Computed values

AgAu7Zn2 (I4/mmm) by DFT-r2SCAN => ρ × λ (worst axis) 12.3 ×10⁻¹⁶ Ω m²
LiCuIn2Te4 (I-4) by r2SCAN+rVV10 => mean atomic volume 31 A^3/atom